According to vdW-DF3-opt1, Ag8Zr (I4/mmm) has an average volume per atom of 17.5 A^3/atom.

According to optB86b-vdW, BaPdO3 (P63/mmc) (remark: doubtful: it includes the strain energy of another functional's geometry) has an E_form of -1.69 eV per atom.

According to r²SCAN+SOC, Au₈Zn₂Sn (C2/m) has a computed bandgap of 0.00 eV.

According to TM, MnNi₃Co₃Pt (P4mm) has a computed bandgap of 0.00 eV.